Calculations on Ni4Ca3P4 in Immm with r²SCAN yield a Bader partial charge averaged over Ca sites of 1.39 e, a Bader partial charge averaged over Ni sites of -0.14 e and a Bader partial charge averaged over P sites of -0.91 e.
With r²SCAN+rVV10, we obtain for K3FeAs2 in Ibam a number of electrons in occupied 4p states per As atom of 4.5 and a centroid of the occupied As 4p PDOS (E_VBM = 0) of -1.80 eV.
With r²SCAN, we obtain for Gd2CBr in P6_3/mmc an imaginary part of the dielectric constant due to interband transitions at 0.5 eV of 12, an imaginary part of the dielectric constant due to interband transitions at 0.75 eV of 12, an imaginary part of the dielectric constant due to interband transitions at 1 eV of 14, an imaginary part of the dielectric constant due to interband transitions at 1.25 eV of 11, an imaginary part of the dielectric constant due to interband transitions at 1.5 eV of 5.5 and an imaginary part of the dielectric constant due to interband transitions at 2 eV of 4.2.
With r²SCAN, we obtain for Zn4PtRh in C2/m a lightness in the CIE L*a*b* color space of 79, an a* of 0.00, a b* of 5 and a C*ab of 5.